Computed values

SrSnTeO$_6$ (P312), substitutional Sb impurity at the Te site (Sb$_\text{Te}$) by r2SCAN with HSE06 band edges (remark: further charges may be stable) -> ZPL energy for electron capture by the 0 charge state 2.84 eV, reorganisation energy λ for electron capture by a centre of charge 0 1.25 eV, average phonon energy ⟨ħω⟩ for electron trapping at a defect of charge 0 50 meV, S (Huang–Rhys, lower bound) for e⁻ capture at q = 0 24.7, classical barrier for electron capture by multiphonon emission at a center of charge 0 0.51 eV, luminescence band maximum for radiative capture of an electron by the defect with charge 0 1.59 eV
Zn$_2$BeO$_3$ (Imm2), substitutional N impurity at the O site (N$_\text{O}$), crystallographic site 4d, (x, y, z) = (0, 0.15, 0.21) by r2SCAN with HSE06 band edges -> E$_{ZPL}$ (hole capture, initial charge -1) 2.05 eV, lattice relaxation energy for hole capture by the -1 charge state 0.65 eV, average phonon energy for hole capture in charge state -1 69 meV, lower bound on the Huang–Rhys factor S for hole capture in charge state -1 9.4, classical activation energy for non-radiative capture of a hole by the defect with charge -1 0.76 eV, vertical emission energy for radiative hole capture by the -1 state 1.40 eV
SrCa$_3$Hf$_4$O$_{12}$ (Pm), vacant Sr site (Va$_\text{Sr}$) by r2SCAN with HSE06 band edges (remark: further charges may be stable) -> ZPL energy for electron capture by the -1 charge state 4.71 eV, reorganisation energy λ for electron capture by a centre of charge -1 1.29 eV, average phonon energy ⟨ħω⟩ for electron trapping at a defect of charge -1 50 meV, S (Huang–Rhys, lower bound) for e⁻ capture at q = -1 25.5, classical barrier for electron capture by multiphonon emission at a center of charge -1 2.28 eV, luminescence band maximum for radiative capture of an electron by the defect with charge -1 3.42 eV
zinc-blende InP (F-43m), In on P's site by r2SCAN+rVV10 with HSE06 band edges -> ZPL energy for electron capture by the +1 charge state 0.78 eV, reorganisation energy λ for electron capture by a centre of charge +1 0.26 eV, average phonon energy ⟨ħω⟩ for electron trapping at a defect of charge +1 19 meV, S (Huang–Rhys, lower bound) for e⁻ capture at q = +1 13.9, classical barrier for electron capture by multiphonon emission at a center of charge +1 0.26 eV, luminescence band maximum for radiative capture of an electron by the defect with charge +1 0.52 eV